{"compound": "elementary step CH3OH* → CH3* + OH* on Rh(111) at an Cl precoverage of 6.0 nm⁻²", "system": "surface cell area 1.01 nm²", "method": "RPBE//rev-vdW-DF2", "remark": "not checked against measurements", "reaction energy for separately adsorbed reactants and products [eV]": 0.46}